Calculated properties

compound  symmetry  case  method  remark  work function [eV]  expt.
Nb$_{2}$AsP(100)  Imm2, no. 44  10.1 Å thick film  PW91  -  4.3  -
NiAs-type PtSb  P63/mmc  (10-10) surface, 14.6 Å film  GGA-PBE  -  4.5  -
arsenic triselenide (As$_{2}$Se$_{3}$)  -  neutral arsenic vacancy (3-fold site) in a sheet, 30-atom host supercell  PW91  doubtful  5.2  -
η2-AlCu(100)  -  13.9 Å thick film  GGA-PBE  -  4.0  -
G-phase MnAl$_{12}$(001)  -  7.4 Å thick film  r²SCAN  -  4.0  -
TiMoN(11$\bar{2}$0)  P3m1, no. 156  6.0 Å thick film  GGA-PBEsol  -  3.5  -
WSSe  -  chlorine atom occupying a sulfur lattice site in a sheet, sublattice concentration 1/12  GGA-PBEsol  doubtful  3.7  -
Bi$_{2}$Sb$_{2}$Se$_{3}$Te$_{3}$  -  neutral antimony vacancy (next to 1 Se and 5 Te) in a sheet, 20-atom host supercell  revTPSS  doubtful  5.7  -
CoPtNi  Imm2  (010) surface, 8.9 Å film  GGA-PBE  -  4.9  -
TiNiSi4  R-3m  (11-20) surface, 7.3 Å film  GGA-PBE  -  4.5  -
rhombohedral Bi  R-3m  (0001) surface, 11.6 Å film  GGA-PBEsol  -  4.3  Bi (R-3m): work function 4.22 eV (relatively uncertain, photoemission)
RhNiAs(100)  P4/nmm, no. 129  3.6 Å thick film  r²SCAN  -  4.8  -
BaSrCuO$_{3}$(100)  Pmmn, no. 59  7.4 Å thick film  GGA-PBE  -  2.2  -
K$_{2}$Au$_{3}$(100)  Immm, no. 71  9.7 Å thick film  r²SCAN  doubtful  2.8  -
NbMoPd$_{2}$Si$_{2}$(100)  Pmn2$_{1}$, no. 31  7.4 Å thick film  GGA-PBE  -  4.4  -
alpha-Bi$_{2}$Pd(001)  C2/m, no. 12  22.4 Å thick film  GGA-PBE  -  4.1  -